Crystal & Case & Method & Remark & Principal component of A(⁶⁷Zn) with the smallest absolute value [MHz] & Principal component of A(⁶⁷Zn) with the second-largest absolute value [MHz] & ⁶⁷Zn principal hyperfine coupling constant (largest in magnitude) [MHz] \\
\hline
zinc oxide (ZnO) & pair made of a vacancy on the zinc sublattice and the hydrogen interstitial, charge +1, spin 1, about Cs symmetry, nucleus: Zn with 4 O at 1.94 to 2.01 Å, 2.01 Å from the atom with the most spin, mean of 2 alike, the higher in isotropic coupling's size of 2 such & HSE06 & the isotropic part lacks core polarization & -8.21 & -8.99 & -11.4 \\